| formula | symmetry | system | method | hole eff. mass (directional harmonic avg.) [m_0] |
|---|---|---|---|---|
| B$_3$In$_2$N$_3$P$_2$ | Cm, monoclinic | at a pressure of 5 GPa | r2SCAN | 0.642 |